Calculated properties

1. CdSnO2 [P4mm]: LDA (remark: doubtful: it includes the strain energy of another functional's geometry) E_f -1.17 eV/atom
2. SbTaO₄ [Cmmm, #65]: GGA-PBE modulus of rigidity (Hill average) 62.78 GPa, E_VRH 165.3 GPa, Voigt-Reuss-Hill Poisson ratio ν_VRH 0.316, longitudinal acoustic velocity (polycrystalline average) 5.646 km s⁻¹, aggregate shear-wave velocity V_S 2.926 km s⁻¹